Simulation summary

m-HfO₂, Na on the Hf site, charge -2, spin 1/2, about C1 symmetry, nucleus: Na with 7 O at 2.20 to 2.45 Å, part of the defect, 2.36 Å from the atom with the most spin / hybrid DFT (HSE06) (remark: this charge is never the stable one) / CQ(²³Na): 3.72 MHz / η: 0.60 / Voronoi atomic spin population ρ: 0.010 electrons / Ns↑ − Ns↓ in the atom's PAW sphere: 0.001 electrons / Np↑ − Np↓ in the atom's PAW sphere: 0.002 electrons
wurtzite GaN, Na on the Ga site, charge -1, spin 1/2, about Cs symmetry, nucleus: Na with 4 N at 2.19 to 2.26 Å, part of the defect, 2.26 Å from the atom with the most spin / r²SCAN on HSE06 geometries / CQ(²³Na): 5.43 MHz / Voronoi atomic spin population ρ: 0.021 electrons